Simulation summary

monoclinic NbS2Cl2 (C2/m, No. 12)
functional: HSE
remark: doubtful: the step to a band edge, which was taken from another method's bands, may not hold here
computed energy band gap: 2.31 eV
measured: band gap = 1.89 eV (single crystal, 298 K, indirect, optical absorption)

1T-vanadium(IV) telluride (P-3m1, No. 164), 2D sheet, layer count 3
functional: PBE+D3(BJ)
average nearest-neighbor distance: 2.674 angstrom
thickness between the outermost atoms: 16.36 angstrom
average interlayer spacing: 6.441 angstrom

monoclinic Mo2WNbS8 (Cm, No. 8), 2D sheet, 1-layer
functional: PBE+D3(BJ)
electronic density of states near the Fermi level (within about 0.2 eV): 0.322 states/eV per atom

rhombohedral ordered Mg0.5Zn0.5O (R-3m, No. 166), neutral Li at an interstitial site (Li_i), relative to the pure elements, supercell of 28 atoms
functional: MACE-MPA-0+D3(BJ) (machine-learned potential)
E_f: 1.48 eV

monoclinic Ir6Ru (C2/m, No. 12)
functional: MACE-MPA-0 (machine-learned potential)
remark: without LO-TO splitting
highest phonon wavenumber at q = 0 (without LO–TO splitting): 182 cm⁻¹

2H-carborundum (11-20) (P63mc, No. 186), 9.2 Å slab, dangling bonds saturated with H
functional: GGA-PBEsol
surface energy referenced to the bulk and molecular H2: 0.001 J/m2

trigonal MoW3SSe7 (P3m1, No. 156), neutral Se-on-W antisite defect (SeW) (site 2 of 3), relative to the pure elements, supercell of 36 atoms
functional: DFT-LDA
remark: doubtful: it includes the strain energy of another functional's geometry
E_f: 5.12 eV

TiSi, (010) film, about 8 Å thick, with Ta for the outermost Ti
functional: SCAN
electronic density of states near the Fermi level (within about 0.2 eV): 0.620 states/eV per atom

MgAlInTiN4 (P3m1)
functional: PET-OMAD-S (machine-learned potential)
transverse wave speed cT in a polycrystalline solid: 3.789 km s⁻¹
Debye temperature ΘD from the average sound velocity: 552.0 K

hexagonal SnC (tin monocarbide) (P63mc, No. 186), neutral missing Sn atom (VSn) (site 1 of 3), supercell of 36 atoms, under tin-rich conditions
functional: r²SCAN
remark: doubtful
E_f: 5.96 eV

orthorhombic Ti2CN (Pmmn, No. 59)
functional: GGA-PBE
electronic density of states near the Fermi level (within about 0.2 eV): 0.289 states/eV per atom

trigonal ReMo3S7Te (P3m1, No. 156), neutral missing S atom (VS) (site 6 of 7), relative to the pure elements, supercell of 36 atoms
functional: r²SCAN
remark: doubtful: it includes the strain energy of another functional's geometry
E_f: 2.98 eV

Nb3Co8Al (C2/m)
functional: GGA-PBE
electronic density of states near the Fermi level (within about 0.4 eV): 0.737 states/eV per atom

TaSiC2 (P63mc), P substituting for C (next to 4 Ta), 1 in 24
functional: GGA-PBEsol
electronic density of states near the Fermi level (within about 0.4 eV): 0.291 states/eV per atom

monoclinic Nb2Si3C5 (Cm, No. 8), neutral missing Si atom (VSi) (site 2 of 2), supercell of 30 atoms
functional: GGA-PBEsol
electronic density of states near the Fermi level (within about 0.4 eV): 0.304 states/eV per atom

tetragonal Hf2SrPbO6 (P4/mmm, No. 123)
functional: GGA-PBE
average volume per atom: 14.2 Å³ per atom

monoclinic AlGaIn2O6 (Cm, No. 8)
functional: r²SCAN+D4
remark: doubtful: the cell and its end members may not have kept one structure
energy relative to the composition-weighted average of Ga3AlO6 and In3AlO6 in their Cm forms: 16.65 meV atom⁻¹

WSe2 (tungsten(IV) selenide), neutral missing W atom (VW) in a sheet, supercell of 36 atoms, under tungsten-rich conditions
functional: GGA-PBEsol
E_f: 5.73 eV

trigonal Ti3Sr2BaO9 (P-3m1, No. 164)
functional: SevenNet-0 (machine-learned potential)
G_Hill: 98.15 GPa
modulus of elasticity (Hill average): 245.5 GPa
highest phonon frequency at q = 0 for the cell used in the calculation: 756.0 cm⁻¹
energy relative to the composition-weighted average of BaTiO3 and SrTiO3 in their Pm-3m forms: 4.794 meV atom⁻¹
Poisson's ratio (Hill): 0.250
longitudinal wave velocity of the polycrystalline aggregate: 7.465 km s⁻¹

VB (vanadium monoboride), thin (001)-oriented layer, ~9 Å thick
functional: r²SCAN
electron work function: 3.92 eV

alpha-BiLi
functional: rSCAN
⟨vF⟩: 14.61 10⁵ m/s

In3GaTe2Se2 (Cm), sheet, 2 layers
functional: PBE+D3(BJ)
energy of cleavage: 0.29 J/m2

InTe (R3m), sheet, 1 layer
functional: vdW-DF
energy of cleavage: 0.22 J/m2

Ni2Co2Fe, thin (100)-oriented layer, slab thickness of about 11 Å, indexed in the ordered cell, Co atoms nearest the surface replaced with Cu
functional: r²SCAN
electron work function: 4.76 eV